hexagonal SnIn5SrBa4 (P-6m2)
functional: r2SCAN
hyperbolic bandwidth: 0.00 eV
avg. Im ε_inter for λ from 800 to 2500 nm: 25

tetragonal PdIr3Ca2As4 (P-4m2)
functional: r2SCAN
hyperbolic bandwidth: 0.00 eV
avg. Im ε_inter for λ from 800 to 2500 nm: 36

tetragonal SnAl4Pd3La2 (P-4m2)
functional: r2SCAN
hyperbolic bandwidth: 0.00 eV
avg. Im ε_inter for λ from 800 to 2500 nm: 34

tetragonal Ga6Ir4Ca (I-42m)
functional: r2SCAN
hyperbolic bandwidth: 0.00 eV
avg. Im ε_inter for λ from 800 to 2500 nm: 37

AcAg2Zn3 (P6/mmm)
functional: r2SCAN
hyperbolic bandwidth: 0.00 eV
avg. Im ε_inter for λ from 800 to 2500 nm: 40

SrRhIr (Imma)
functional: r2SCAN
hyperbolic bandwidth: 0.00 eV
avg. Im ε_inter for λ from 800 to 2500 nm: 53

tetragonal AgCoZr2 (P4/mmm)
functional: r2SCAN
hyperbolic bandwidth: 0.00 eV
avg. Im ε_inter for λ from 800 to 2500 nm: 45

monoclinic Ga3ZnMg (P2_1/m)
functional: r2SCAN
hyperbolic bandwidth: 0.00 eV
avg. Im ε_inter for λ from 800 to 2500 nm: 89